Computed values

1. monoclinic HfO2(001) hydroxylated to 7.6 bridged OH groups/nm², Hf atom (in C7H12HfNO; bonded to O, N and 5 C, and to 3 O of the surface) of the adsorbed product of the step O-Hf(C5H5)(NMe2)2* + H2O → O-Hf(C5H5)(NMe2)(OH)* + HNMe2 (earlier: HfCp(NMe2)3 binds at O-H and loses NMe2 as HNMe2), surface coverage 0.95 nm⁻²: HSE06 ΔSCF on r2SCAN+rVV10 geometries (remark: not checked against measurements; the product may have lower forms; less sure for a transition metal in a compound) core-level shift (CLS) of Hf 4f7/2 referenced to Hf with 3 N and 5 C bonded neighbors in the isolated HfCp(NMe2)3 molecule 1.14 eV